DFT results

We ran DD-PBE0 on HSE06 geometries on the Hf(Al)–Hf(Al) pair in α-alumina (charge -1, spin 1/2, about Ci symmetry, nucleus: Al with 6 O at 1.85 to 1.99 Å, 3.57 Å from the atom with the most spin, mean of 2 alike) (remark: the isotropic part lacks core polarization) and found that its ²⁷Al isotropic hyperfine coupling constant is 8.70 MHz and its ²⁷Al anisotropic hyperfine constant b (A∥ = a + 2b) is 0.58 MHz. When Fe on Al's site in wurtzite AlN [P63mc] (charge -1, spin 2, about Cs symmetry, nucleus: Al with 4 N at 1.86 to 1.90 Å, 3.05 Å from the atom with the most spin) is calculated with DD-PBE0 on HSE06 geometries (remark: the isotropic part lacks core polarization), the ²⁷Al isotropic hyperfine coupling constant is 3.16 MHz and the ²⁷Al anisotropic hyperfine constant b (A∥ = a + 2b) is 0.70 MHz.